Simulation summary

We ran DFT (r2SCAN) on tetragonal Sc4Mg3Zn [P4/mmm, #123] and found that its density of states at the Fermi level is 0.83 per eV per atom.

We ran DFT (r2SCAN) on tetragonal Zr5Co2Ge [I4/mcm, #140] and found that its density of states at the Fermi level is 0.98 per eV per atom.

When Mg16Al12F [Cm] is calculated with DFT (r2SCAN), the density of states at the Fermi level is 0.31 per eV per atom.

When Yb7Au3 [P63mc] is calculated with DFT (r2SCAN), the density of states at the Fermi level is 0.83 per eV per atom.

When tetragonal Ca2Rh3IrAs4 [P-4m2, #115] is calculated with DFT (r2SCAN), the density of states at the Fermi level is 0.43 per eV per atom.

We ran DFT (r2SCAN) on tetragonal Pt2AuZn [P4/mmm, #123] and found that its density of states at the Fermi level is 0.35 per eV per atom.

When VRhPd [Cmcm] is calculated with DFT (r2SCAN), the density of states at the Fermi level is 0.68 per eV per atom.

When orthorhombic Pt5Al2Ge [Pbam, #55] is calculated with DFT (r2SCAN), the density of states at the Fermi level is 0.40 per eV per atom.

We ran DFT (r2SCAN) on Sr2ZrIrO6 [I4/m] and found that its density of states at the Fermi level is 0.33 per eV per atom.

When hexagonal Hf6PtBi2 [P-62m, #189] is calculated with DFT (r2SCAN), the density of states at the Fermi level is 0.50 per eV per atom.

We ran DFT (r2SCAN) on orthorhombic PtAu5 [Cmmm, #65] and found that its density of states at the Fermi level is 0.34 per eV per atom.

We ran DFT (r2SCAN) on Lu3Os [Pnma] and found that its density of states at the Fermi level is 0.62 per eV per atom.

We ran r²SCAN+rVV10 on monoclinic Sr3Al2Sb4 [C2/m, #12] and found that its density of states at the Fermi level is 0.064 per eV per atom.

We ran DFT (r2SCAN) on tetragonal Sr2NiIr3Ge4 [P-4m2, #115] and found that its density of states at the Fermi level is 0.56 per eV per atom.

We ran DFT (r2SCAN) on tetragonal Zr2PtGa2 [P4/mbm, #127] and found that its density of states at the Fermi level is 0.33 per eV per atom.

We ran r²SCAN+U on monoclinic KCu4F8 [C2/m, #12] and found that its density of states at the Fermi level is 0.99 per eV per atom.

When monoclinic MgIn3Ga4 [C2/m, #12] is calculated with DFT (r2SCAN), the density of states at the Fermi level is 0.40 per eV per atom.

When tetragonal Mg4Pd [I41/a, #88] is calculated with DFT (r2SCAN), the density of states at the Fermi level is 0.31 per eV per atom.

When tetragonal AuAlBi [P4/nmm, #129] is calculated with DFT (r2SCAN), the density of states at the Fermi level is 0.35 per eV per atom.

When cubic CaAg2 [Fd-3m, #227] is calculated with DFT (r2SCAN), the density of states at the Fermi level is 0.53 per eV per atom.

We ran DFT (r2SCAN) on Ti3Zn2N [P4132] and found that its density of states at the Fermi level is 0.74 per eV per atom.

When tetragonal RhPt2Zn [P4/mmm, #123] is calculated with DFT (r2SCAN), the density of states at the Fermi level is 0.57 per eV per atom.

We ran DFT (r2SCAN) on ErV6Sn6 [P6/mmm] and found that its density of states at the Fermi level is 0.30 per eV per atom.

We ran r²SCAN+rVV10 on Y8Bi3SbTe4 [R-3m] and found that its density of states at the Fermi level is 0.39 per eV per atom.